crystal & space group & system & theory & remark & net spin moment [μ_B/atom] \\
\hline
CaVGe$_{3}$ (11-20) surface & P6$_{3}$/mmc & film thickness 9.2 Å & GGA-PBEsol & - & 0.12 \\
Rh$_{2}$Co$_{3}$ (10-11) surface & R-3m & film thickness 11.2 Å & r²SCAN & - & 1.55 \\
MgInVCl$_{6}$ & P312 & - & mBEEF & - & 0.22 \\
CrFe3Ir4 & I4/mmm & (100) surface, 3.7 Å film & r²SCAN & doubtful & 1.15 \\
lithium hexachloroiridate(IV) & R-3 & 2D sheet, 1 monolayer & r2SCAN+rVV10 & - & 0.11 \\
Ba2CoN2 & C2/m & (010) surface, 11.2 Å film & GGA-PBEsol & - & 0.27 \\
CoPdZn2 & P4/mmm & (110) surface, 8.2 Å film & GAM & - & 0.36 \\
CrMoRu$_{6}$Al$_{4}$ & Amm2 & - & GGA-PBEsol & - & 0.11 \\
La$_{3}$FeC$_{3}$ (001) surface & Cmcm & film thickness 5.4 Å & HSE & - & 0.30 \\
Co3Ni2Ag & P-6m2 & (11-20) surface, 6.4 Å film & r²SCAN & - & 1.20 \\
Pt$_{3}$Ag$_{2}$ & - & (0001) slab, thickness ~12 Å, Ru replacing the outermost Pt atoms & r²SCAN & - & 0.69 \\
LaCoPoO$_{6}$ (11-20) surface & P312 & film thickness 10.4 Å & vdW-DF2 & - & 0.11 \\